First-principles data

formula & symmetry & case & functional & remark & E$_{f}$ [eV/atom] & measured \\
\hline
ScAl3Ga4O12 & R3 & - & DFT (PBEsol) & - & -2.58 & - \\
Zn$_{2}$PBr & R3m, rhombohedral & freestanding sheet, 1L nanosheet & PET-OMAD-S (machine-learned potential) & doubtful: it includes the strain energy of another functional's geometry & -0.38 & - \\
Pb$_{3}$C$_{2}$Ge & P3m1, trigonal & - & r2SCAN meta-GGA & - & 1.12 & - \\
Zn5SeTe4 & R3m & - & SevenNet-0 (machine-learned potential) & - & -0.53 & - \\
HfNbCN & R3m, rhombohedral & - & rev-vdW-DF2 & doubtful: it includes the strain energy of another functional's geometry & -1.34 & - \\
VTaO$_{4}$ & I$\bar{4}$m2, tetragonal & - & DFT (PBEsol) & - & -2.64 & - \\
GaScO3 & C2/m & - & DFT (PBE) & - & -2.70 & - \\
HfSnS$_{2}$Se$_{2}$ & C2/m, monoclinic & freestanding sheet, 1L nanosheet & DFT-LDA & doubtful: it includes the strain energy of another functional's geometry & -0.87 & - \\
TiSSe & P3m1 & sheet, 1 layer & DFT (PBEsol) & doubtful: it includes the strain energy of another functional's geometry & -1.24 & - \\
Si$_{2}$N$_{2}$O & Cmc2$_{1}$, orthorhombic & - & PBEsol+D3(BJ) & doubtful: it includes the strain energy of another functional's geometry & -1.83 & formation enthalpy -887.5 kJ/mol (sinoite, 298.15 K) \\
ordered Zr$_{0.75}$Ti$_{0.25}$Ga$_{0.25}$Al$_{0.75}$ & Pm, monoclinic & - & r2SCAN meta-GGA & - & -0.48 & - \\
Si$_{3}$CSn$_{2}$ & Imm2, orthorhombic & - & PET-OMat-S (machine-learned potential) & - & 0.44 & - \\